Simulation summary

amorphous form of InGaZnO4, O atom (bonded to 2 In, 1 Ga and 1 Zn; 3.16 Å from the defect) at interstitial H (charge -1; as H on metal; nearest metals Zn at 1.7 Å, In at 2.1 Å, Zn at 2.9 Å, Ga at 3.0 Å and In at 3.2 Å)
functional: HSE06 on r2SCAN geometries
remark: such values missed their lab check; a learned potential made the glass; usually not the lowest form at this charge; includes a lasting rearrangement of the glass
oxygen-17 quadrupolar coupling C_Q: 3.65 MHz

alpha-quartz SiO2 (P3_221, No. 154), H–vacancy defect pair (H_i–Vac_Si), charge 0, spin 1/2, about C1 symmetry, nucleus: H with 1 O at 0.96 Å, part of the defect, 2.45 Å from the atom with the most spin
functional: HSE06
smallest-magnitude principal value of the ¹H hyperfine tensor: -3.88 MHz
median-magnitude eigenvalue of A(¹H): -5.19 MHz
largest-magnitude principal value of the ¹H hyperfine tensor: 9.77 MHz